Simulation summary

Compound, Symmetry, Case, experimental value, Method, Remark, Result
NbRhSb, F-43m, -, -, r²SCAN, without LO-TO splitting, top zone-centre optical mode 210 1/cm
TaAg₂Cu₃, P4mm, at 4 GPa, -, PET-MAD-S 1.6 (machine-learned potential), -, lowest zone-centre optic mode frequency (negative when imaginary) 79.46 1/cm
Pd₄Ge, Cmmm, -, -, PET-OMat-S (machine-learned potential), without LO-TO splitting, top zone-centre optical mode 227 1/cm
YZnP, P6̄m2, -, -, HSE06, without LO-TO splitting, top zone-centre optical mode 334 1/cm
AgPbBr₃, Pm, +2.4% biaxial strain parallel to (001), -, r²SCAN, -, volume per atom 37.6 A^3/atom
omega-Ti, -, "+2.4% [11̄00] uniaxial strain, lateral dimensions fixed", -, GFN1-xTB (tight binding), -, lowest zone-centre optic mode frequency (negative when imaginary) -35.69 1/cm
Ta₂AlC, R3m, -, Ta2AlC (P63/mmc): resistivity 23 μΩ cm (273 K), r²SCAN, -, intrinsic resistivity at 300 K 13.6 micro-ohm cm
Mg₃RhAg₂, P4/mmm, -, -, MS-PBEl, -, theoretical band gap 0.00 eV
Ga₂Al₂N₃P, Cmm2, "under biaxial strain of +1.5% in the (001) plane, other dimensions fixed", -, r²SCAN, -, lowest zone-centre optic mode frequency (negative when imaginary) 154.0 1/cm
YScAu₂Ge₂, P3m1, +1.6% biaxial strain parallel to (0001), -, PBEsol, -, lowest zone-centre optic mode frequency (negative when imaginary) 68.99 1/cm
Bi₂InTeSe₃Cl, Cm, -, -, r²SCAN, doubtful, directionally averaged hole effective mass (harmonic mean) 0.492 m_e
Ba2AgO3, Immm, -, -, r²SCAN, without LO-TO splitting, top zone-centre optical mode 492 1/cm